Computed values

r²SCAN+rVV10 run on tetragonal (P42/nmc) HfO2 with Gd on 6.25% of the cation sites and compensating vacancies on 1.56% of the O sites, clamped to the polar phase's (001) plane at +2% biaxial strain, in its own lowest orientation, one quasi-random Hf30Gd2O63 cell (remark: this method missed its lab check; the tetragonal cell is distorted, and is tetragonal only on average) finished: energy relative to the polar Pca21 film = 18.1 meV per formula unit
r²SCAN+rVV10 run on tetragonal (P42/nmc) Hf₀.₅Zr₀.₅O₂:Ca with Ca at a cation-site fraction of 6.25% and compensating V_O at an O-site fraction of 3.12%, εxx = εyy = +2% referred to the polar phase's (001) plane, this phase's own lowest-energy orientation, one SQS realization, Hf₁₅Zr₁₅Ca₂O₆₂ (remark: this method missed its lab check; the tetragonal cell is distorted, and is tetragonal only on average) finished: energy relative to the polar Pca21 film = -0.8 meV per formula unit
PBEsol run on Y-Ta co-doped Pbcn HfO₂ (6.25 cat.% Y, 6.25 cat.% Ta), εxx = εyy = -2% referred to the polar phase's (001) plane, this phase's own lowest-energy orientation, one SQS realization, Hf₂₈Y₂Ta₂O₆₄ (remark: not checked against measurements) finished: energy relative to the polar Pca21 film = 24.6 meV per formula unit
HSE06 on r²SCAN+rVV10 geometries run on ZrO₂:La (Pca2₁, 6.25% cation-site substitution, 1.56% of O sites vacant for charge balance), εxx = εyy = -3% referred to the polar phase's (111) plane, this phase's own lowest-energy orientation, one SQS realization, Zr₃₀La₂O₆₃ (remark: not checked against measurements) finished: energy relative to the polar Pca21 film = -1.5 meV per formula unit
r²SCAN+rVV10 run on antipolar Pbca phase of Hf₀.₅Zr₀.₅O₂, εxx = εyy = 0% referred to the polar phase's (011) plane, this phase's own lowest-energy orientation, one SQS realization, Hf₁₆Zr₁₆O₆₄ (remark: not checked against measurements) finished: energy relative to the polar Pca21 film = -16.3 meV per formula unit
PBEsol run on monoclinic (P21/c) HfO2 with La on 6.25% of the cation sites and compensating vacancies on 1.56% of the O sites, clamped to the polar phase's (111) plane at +2% biaxial strain, in its own lowest orientation, one quasi-random Hf30La2O63 cell (remark: not checked against measurements) finished: energy relative to the polar Pca21 film = -9.7 meV per formula unit
LDA run on nitrogen-doped t-ZrO₂ (P42/nmc), anion-site dopant fraction 3.12%, compensating oxygen-vacancy fraction 1.56% of O sites, constrained to polar-phase (001) (ε_biaxial = +2%), own most stable orientation, Zr₃₂O₆₁N₂ per cell (remark: the same calculation in r2SCAN+rVV10 missed its lab check; the tetragonal cell is distorted, and is tetragonal only on average) finished: energy relative to the polar Pca21 film = -12.8 meV per formula unit
PBEsol run on monoclinic (P21/c) Hf0.5Zr0.5O2 with Be on 3.12% of the cation sites and compensating vacancies on 1.56% of the O sites, clamped to the polar phase's (001) plane at -2% biaxial strain, in its own lowest orientation, one quasi-random Zr16Hf15BeO63 cell (remark: not checked against measurements) finished: energy relative to the polar Pca21 film = -48.1 meV per formula unit